At the LDA on rescaled PBEsol geometries level, the solute Co on the (111) surface of Cu (Fm-3m) (unreconstructed, with the A step (close-packed, with a square microfacet), on the vicinal (557) surface with terraces 12.4 Å wide, one Co per 7.6 Å of step) (remark: the same calculation in r2SCAN+rVV10 missed its lab check) shows a terrace-to-step segregation energy (lowest-energy site on each, positive for enrichment at steps) of 0.07 eV, a shift in step-edge energy per unit length for terrace-to-step transfer of cobalt of -10 meV/Å, a log10 of the step-to-terrace site occupancy ratio (most stable site of each, dilute Boltzmann estimate at 25 °C) of 1.2, a log10 of the step-to-terrace site occupancy ratio (most stable site of each, dilute Boltzmann estimate at 200 °C) of 0.8 and a log10 of the step-to-terrace site occupancy ratio (most stable site of each, dilute Boltzmann estimate at 400 °C) of 0.5.